With r²SCAN+rVV10, we obtain for Ga3Bi5 [C2/m] a magnetic moment per atom of 0.00 μB per atom. With r²SCAN, we obtain for Sc$_6$Ir$_2$B [No. 225] a magnetic moment per atom of 0.00 μB per atom. With r²SCAN+U, we obtain for LiFeSi$_2$O$_6$ [No. 122] (remark: the magnetic order is undecided) a magnetic moment per atom of 0.00 μB per atom. Calculations on WBi3 [P4/nmm] with r²SCAN+rVV10 yield a magnetic moment per atom of 0.00 μB per atom. With r²SCAN, we obtain for LiBaNi$_2$Al$_4$O$_{11}$ [No. 166] (remark: the magnetic order is undecided) a magnetic moment per atom of 0.05 μB per atom. With r²SCAN+U, we obtain for Ti$_3$O$_5$ [No. 14] a magnetic moment per atom of 0.12 μB per atom. With r²SCAN+rVV10, we obtain for HfNb2O7 [Pnma] a magnetic moment per atom of 0.00 μB per atom. With r²SCAN, we obtain for NaGaCr$_4$S$_8$ [No. 216] a magnetic moment per atom of 0.00 μB per atom. Calculations on Na3AcBi2Se6 [C2/m] with r²SCAN+rVV10 yield a magnetic moment per atom of 0.00 μB per atom. Calculations on TiW$_4$Ir$_3$ [No. 187] with r²SCAN yield a magnetic moment per atom of 0.00 μB per atom. With r²SCAN, we obtain for MgInO2 [Immm] a magnetic moment per atom of 0.00 μB per atom. Calculations on Ta$_2$S$_5$ [No. 71] with r²SCAN+rVV10 yield a magnetic moment per atom of 0.00 μB per atom. Calculations on CaNiPd$_2$ [No. 123] with PBEsol yield a magnetic moment per atom of 0.18 μB per atom. Calculations on Cs$_5$Ge$_2$TeS$_6$ [No. 12] with r²SCAN yield a magnetic moment per atom of 0.00 μB per atom. With r²SCAN+rVV10, we obtain for TaCO4 [R-3m] a magnetic moment per atom of 0.00 μB per atom. Calculations on CaTi$_2$VN$_4$ [No. 13] with r²SCAN yield a magnetic moment per atom of 0.00 μB per atom. With r²SCAN+rVV10, we obtain for Ru$_2$AgP$_3$ [No. 11] a magnetic moment per atom of 0.00 μB per atom. With r²SCAN, we obtain for Pd$_3$S$_4$ [No. 227] a magnetic moment per atom of 0.00 μB per atom. With r²SCAN+U, we obtain for Cr2TiO6 [P42/mnm] a magnetic moment per atom of 0.44 μB per atom. With r²SCAN+U, we obtain for Hf$_2$GeO$_6$ [No. 150] a magnetic moment per atom of 0.00 μB per atom. Calculations on Mn$_3$TiN$_3$ [No. 36] with r²SCAN yield a magnetic moment per atom of 0.00 μB per atom. Calculations on SnAs2O5 [P2/c] with r²SCAN+rVV10 yield a magnetic moment per atom of 0.00 μB per atom. With r²SCAN+rVV10, we obtain for Tm$_4$LuOsTe$_4$ [No. 2] (remark: 4f moments left out) a magnetic moment per atom of 0.00 μB per atom. With r²SCAN, we obtain for Ga$_3$WN$_5$ [No. 7] a magnetic moment per atom of 0.00 μB per atom.